Calculated properties

Q: What does r2SCAN+U give for Sc$_2$V$_3$O$_8$ (space group #2)?
A: The mean electron mass is 19.00 electron masses.

Task: estimate the r2SCAN+U result for SrLaMnTiO$_6$ (space group #1).
Answer: mean electron mass 1.30 electron masses

Q: What does r2SCAN+U+rVV10 give for PbFeBr$_5$ (space group #15)?
A: The mean electron mass is 18.00 electron masses.

Q: What does r2SCAN+rVV10 give for SnICl (space group #62)?
A: The mean electron mass is 0.51 electron masses.

Q: What does r2SCAN+U give for Fr$_3$MoF$_6$ (space group #225)?
A: The mean electron mass is 0.40 electron masses.

Task: estimate the r2SCAN result for Hf$_2$ZrGeO$_8$ (space group #121).
Answer: mean electron mass 5.40 electron masses

Q: What does r2SCAN+rVV10 give for Li2CaZrCl8 (space group P-1)?
A: The mean electron mass is 2.90 electron masses.

Q: What does r2SCAN give for GdDyCu$_2$O$_4$ (space group #164)?
A: The mean electron mass is 0.93 electron masses.

Q: What does r2SCAN give for KNa$_4$GaO$_4$ (space group #61)?
A: The mean electron mass is 0.40 electron masses.

Task: estimate the r2SCAN result for conichalcite CaCu(AsO$_4$)(OH).
Answer: mean electron mass 6.40 electron masses

Q: What does r2SCAN+rVV10 give for CsAlTe$_2$ (space group #15)?
A: The mean electron mass is 0.72 electron masses.

Task: estimate the r2SCAN+U+rVV10 result for C$_4$H$_{20}$MnN$_4$O$_{18}$V$_6$ (space group #2).
Answer: mean electron mass 3.00 electron masses

Q: What does r2SCAN+rVV10 give for C$_{20}$H$_{22}$CdN$_8$O$_6$ (space group #2)?
A: The mean electron mass is 5.80 electron masses.

Task: estimate the r2SCAN result for Y4Se7S (space group P1).
Answer: mean electron mass 0.39 electron masses

Task: estimate the r2SCAN result for Ge$_2$SiS$_6$ (space group #72).
Answer: mean electron mass 0.77 electron masses

Task: estimate the r2SCAN result for ordered ZnTe$_{0.5}$S$_{0.5}$ (space group #8).
Answer: mean electron mass 0.17 electron masses

Q: What does r2SCAN+rVV10 give for C$_2$H$_8$I$_3$NSn (space group #33)?
A: The mean electron mass is 1.70 electron masses.

Task: estimate the r2SCAN+U result for La$_3$MoO$_7$ (space group #31).
Answer: mean electron mass 5.20 electron masses

Task: estimate the r2SCAN result for La$_2$HfN$_2$Se$_2$ (space group #139).
Answer: mean electron mass 0.35 electron masses

Task: estimate the r2SCAN result for SrGaH$_4$I (space group #12).
Answer: mean electron mass 0.78 electron masses

Q: What does r2SCAN+U+rVV10 give for MnGa$_2$I$_4$Br$_4$ (space group #12)?
A: The mean electron mass is 0.76 electron masses.

Q: What does r2SCAN+rVV10 give for K8H3Cl4F (space group R-3m)?
A: The mean electron mass is 0.63 electron masses.

Task: estimate the r2SCAN result for BaGeReO6 (space group P312).
Answer: mean electron mass 4.60 electron masses

Task: estimate the r2SCAN result for Te2SO4F6 (space group P212121).
Answer: mean electron mass 5.20 electron masses